Computed values

orthorhombic distrontium cuprate (Sr2CuO3) (Immm), +2% uniaxial strain along [001], other dimensions held | r2SCAN meta-GGA | density of states within about 0.2 eV of the Fermi energy: 0.120 states/eV per atom | energy relative to the unstrained structure: 3.757 meV atom⁻¹ | σ (uniaxial, tension positive): 4.003 GPa
orthorhombic TaWN2 (Pmn2_1) | HSE06 hybrid DFT | density of states within about 0.2 eV of the Fermi energy: 0.372 states/eV per atom
trigonal HfZrTiTe6 (P3m1) | BEEF-vdW | density of states within about 0.2 eV of the Fermi energy: 0.389 states/eV per atom
trigonal Pt3Au2Cu (P-3m1) | DFT (PBEsol) | density of states within about 0.2 eV of the Fermi energy: 0.553 states/eV per atom
orthorhombic TiAu4Al (Cmmm) | HSE06 hybrid DFT | density of states within about 0.2 eV of the Fermi energy: 0.174 states/eV per atom
trigonal LaIn2NC2 (P-3m1) | HSE06 hybrid DFT | density of states within about 0.2 eV of the Fermi energy: 0.680 states/eV per atom
cubic GdRu2 (Fd-3m), on the lattice of GdFe2 | PBEsol+U | density of states within about 0.2 eV of the Fermi energy: 0.995 states/eV per atom | maximum spin magnetic moment on a single atom: 6.903 μ_B
trigonal Nb6CN2 (P-31m) | MS-PBEl | density of states within about 0.2 eV of the Fermi energy: 0.354 states/eV per atom
tetragonal InZr6Al (P4/mmm) | r2SCAN meta-GGA | density of states within about 0.2 eV of the Fermi energy: 0.779 states/eV per atom
orthorhombic TaZr2 (Cmmm), on the lattice of TaNb2 | WC | density of states within about 0.2 eV of the Fermi energy: 1.499 states/eV per atom
cubic Si4GeC3 (P-43m), -1.6% biaxial strain in the (001) plane | HSE06 hybrid DFT | density of states within about 0.2 eV of the Fermi energy: 0.067 states/eV per atom | energy relative to the unstrained structure: 6.899 meV atom⁻¹ | half-trace of the in-plane stress tensor (compression negative): -5.599 GPa
orthorhombic W2Co (Cmmm) | BLYP | density of states within about 0.2 eV of the Fermi energy: 0.924 states/eV per atom
orthorhombic Ca2MnO3 (Immm) | DFT-LDA | density of states within about 0.2 eV of the Fermi energy: 0.156 states/eV per atom | spin polarization ratio near the Fermi energy: -12.63 % | maximum spin magnetic moment on a single atom: 3.068 μ_B
orthorhombic Sc4As3S (Cmmm), +2% biaxial strain in the (001) plane | r2SCAN meta-GGA | density of states within about 0.2 eV of the Fermi energy: 0.242 states/eV per atom | energy relative to the unstrained structure: 9.535 meV atom⁻¹ | half-trace of the in-plane stress tensor (compression negative): 3.702 GPa
tetragonal Ru2GaAl (P4/mmm) | r2SCAN meta-GGA | density of states within about 0.2 eV of the Fermi energy: 0.785 states/eV per atom | mean carrier speed at the Fermi energy: 4.719 10⁵ m/s | Hill shear modulus: 112.1 GPa | E_VRH: 288.5 GPa | c11: 342.5 GPa | c12: 167.0 GPa
tetragonal Ba2SrCaAg (P4/mmm) | DFT (PBEsol) | density of states within about 0.2 eV of the Fermi energy: 0.933 states/eV per atom | Hill shear modulus: 8.34 GPa | E_VRH: 21.43 GPa | c11: 31.77 GPa | c12: 6.76 GPa | c13: 10.38 GPa